According to DFT (PBEsol), Hf3Ti2Ge3 [P63/mcm, no. 193] has a lattice constant a of 7.753 Å, a lattice constant c of 5.284 Å, a density of 10.25 g/cm³ and a mean distance to the nearest neighbour of 2.682 Å.
At the DFT (PBE) level, Sc2InGaO6 [R3, no. 146] (ordered R3 structure with 100% unlike-atom pairs) shows a lattice constant a of 5.346 Å, a lattice constant c of 14.35 Å, a density of 5.196 g/cm³ and a mean distance to the nearest neighbour of 2.043 Å.
According to PBE+D3(BJ), AlB5N6 [Amm2, no. 38] has a lattice constant a of 6.434 Å, a lattice constant b of 2.590 Å, a lattice constant c of 13.76 Å, a density of 2.391 g/cm³ and a mean distance to the nearest neighbour of 1.475 Å.
According to PBE+U, Eu5Ir3Pb2 [I213, no. 199] has a lattice constant a of 10.41 Å.